First-principles data

Within HSE06, Y8Sc18GaN27 (P3m1) is found to have a cell volume per atom of 12.2 Å3/atom.
Within an optimally tuned hybrid (PBE-based), CsNa2PS4 (I-42m) is found to have a tuned fraction of short-range exact exchange of 36.1 % and a spread of the Wannier function used for tuning of 3.31 Å².